DFT results

We ran DFT (r2SCAN) on the (11-1) facet of ordered Hf0.25Zr0.75O2 (space group #1) (remark: may be polar) and found that its surface energy is 1.55 J/m2.